DFT results

Formula & Symmetry & System & Method & Remark & Result \\
\hline
diamond cubic elemental silicon & - & Fe$_\text{i}$–Sn$_\text{Si}$ complex, +1 charge state, S = 3/2, near-C2v symmetry & r2SCAN on HSE06 geometries & - & integrated spin density summed over all Fe sites 2.57 electrons; integrated spin density summed over all Si sites 0.37 electrons; integrated spin density summed over all Sn sites 0.06 electrons \\
indium gallium zinc oxide & P2/m & point defect Fe$_\text{Ga}$, Ga/Zn row ordering, q = +1, S = 2, near-Cs symmetry & r2SCAN on HSE06 geometries & - & integrated spin density summed over all Fe sites 3.38 electrons; integrated spin density summed over all Ga sites 0.02 electrons; integrated spin density summed over all In sites 0.01 electrons; integrated spin density summed over all O sites 0.55 electrons; integrated spin density summed over all Zn sites 0.04 electrons \\
alpha-quartz SiO2 & P3221 & Fe on Si's site, charge +1, spin 3/2, about C2 symmetry & DD-PBE0 on HSE06 geometries & - & integrated spin density summed over all Fe sites 3.25 electrons; integrated spin density summed over all O sites -0.29 electrons; integrated spin density summed over all Si sites 0.05 electrons \\
anatase titania & - & point defect Fe$_\text{Ti}$, charge q = +2, electron spin 2, symmetry ≈ Cs & DFT-HSE06 & a lower, rearranged state exists & integrated spin density summed over all Fe sites 2.71 electrons; integrated spin density summed over all O sites 1.30 electrons; integrated spin density summed over all Ti sites -0.01 electrons \\
monoclinic ZrO2 & P21/c & Fe on Zr's site, charge -1, spin 5/2, about C1 symmetry & PBEsol on HSE06 geometries & - & integrated spin density summed over all Fe sites 4.05 electrons; integrated spin density summed over all O sites 0.88 electrons; integrated spin density summed over all Zr sites 0.07 electrons \\